Calculated properties

* rubidium tetrafluoroborate (space group P42/nmc, No. 137): DFT-r2SCAN formation energy per atom -3.24 eV per atom [lab value: RbBF4 (Pnma): formation enthalpy -1880 kJ/mol]